First-principles data

compound  space group  system  theory  result
Na$_3$H$_3$O$_2$  #5  -  DFT (r2SCAN)  calculated electronic band gap 4.89 eV
sulvanite-type NbCu$_3$Te$_4$  -  temperature: 600, bands: hse06, doping: 21  Boltzmann transport with scattering in proportion to the density of states (r²SCAN's bands fitted to HSE06's, with spin-orbit coupling)  Seebeck coefficient α with DOS-proportional scattering at an n-type doping level of 10²¹ cm⁻³ and 600 K -64 μV/K; thermopower at 600 K for hole doping of 10²¹ cm⁻³ in the DOS scattering model -3 μV/K
BaAl2Si2  Pnma  -  DFT (r2SCAN)  calculated density 3.51 g/cc; energy relative to competing phases -88 meV/atom; crystal binding energy relative to isolated atoms 4.08 eV per atom; DOS at the Fermi level 0.07 per eV per atom
LiMgPt2  Fm-3m  -  DFT (r2SCAN)  r2SCAN electron-phonon resistivity at 300 K in the lowest-resistivity direction 3.37 μΩ cm; maximum-to-minimum directional resistivity ratio from the r²SCAN functional 1; r2SCAN electron-phonon resistivity at 77 K in the Ziman approximation 0.68 μΩ cm; temperature coefficient of resistivity (TCR) due to electron-phonon scattering at 300 K, calculated with r2SCAN 0.36 % per K; Drude mean free time of electrons at 300 K from the r2SCAN functional 26.8 fs; r2SCAN plasma frequency 7.36 eV